First-principles data

When C₂₀H₁₆Br₂ (P1̄) ((001)-plane biaxial strain: +1.5%, cell clamped out of plane) is calculated with r²SCAN+D3(BJ), the total energy per atom referenced to zero strain is 0.273 meV per atom and the mean biaxial stress (tension positive) is 0.291 GPa.